Calculated properties

1. FePt2Au (R-3m): r²SCAN closest Fe–Pt contact distance 2.62 Å, minimum Au–Au interatomic distance 2.78 Å
2. ScZrCoIr (F-43m): r²SCAN volume per atom 17 Å³ per atom